Computed values

formula  symmetry  case  method  result
lanthanum silver fluoride (LaAgF4)  P4/mmm  -  GGA-PBEsol  elastic tensor component C33 91.66 GPa; elastic tensor component C44 11.30 GPa; ν (Hill average) 0.368; longitudinal sound velocity v_l (polycrystalline) 4.226 km/s; polycrystalline shear wave velocity 1.931 km/s; Debye temperature derived from elastic moduli 259.1 K
zirconium tantalum carbide (ZrTa2C3)  C2/c  -  HSE  density of states N(E) averaged over approximately E_F ± 0.4 eV 0.235 states/eV per atom
half-Heusler NbIrGe  F-43m  neutral Ir-on-Ge antisite, 48-atom cell  DD-r2SCANH  total spin moment per cell 1 μ_B; highest spin moment of any atom 0.405 μ_B
ZrVAg  P4/nmm  (101) surface, 11.8 Å film  GGA-PBEsol  computed energy gap 0.00 eV